DFT results

* a-InZnO (In:Zn = 1:2), Zn atom (bonded to 4 O; 3.90 Å from the defect) at an O vacancy with one H 4.2 Å away (charge -1; as H on metal; the missing O was bonded to 2 In and 2 Zn; the metals nearest to the vacant site are In at 1.6 Å, Zn at 2.0 Å, Zn at 2.5 Å, In at 3.1 Å and Zn at 3.3 Å): r2SCAN (remark: such values missed their lab check; a learned potential made the glass; it may ionize in a larger cell; metals trap two of the electrons, and in HSE06 such forms are almost never as stable as charge +1) ⁶⁷Zn quadrupole coupling constant (C_Q) 16.7 MHz, asymmetry η_Q of the quadrupole coupling tensor 0.85
* amorphous mixed oxide of indium, gallium and zinc in the atomic proportions 2:1:3, Zn atom (bonded to 4 O; 3.75 Å from the defect) at an O vacancy (charge +2; the missing O was bonded to 2 In and 2 Zn; nearest metals In at 2.4 Å, In at 2.4 Å, Zn at 2.6 Å, Zn at 3.4 Å and Zn at 3.5 Å): LAK on r2SCAN geometries (remark: such values missed their lab check; a learned potential made the glass) ⁶⁷Zn quadrupole coupling constant (C_Q) 21.6 MHz